Simulation summary

| Formula | System | Theory | Remark | Log10 of the rate constant of the reaction from the adsorbed state in s⁻¹ (250 °C) |
|---|---|---|---|---|
| SiOCH model surface of methylated a-SiO₂ (2.8 Si-CH₃/nm², 1.4 OH/nm²) | reaction CF3C2H4SH → C3H4F3S* + H* (by S-H scission, opening one of the surface's Si-O bonds), 1.45 nm² supercell, gas pressure 10 Pa | transition-state theory on rev-vdW-DF2//r²SCAN+rVV10 | this method missed its lab check on sticking probabilities; one patch of a glass that a learned potential made; the slab may have a lower form; with estimated vibrations | -1.5 |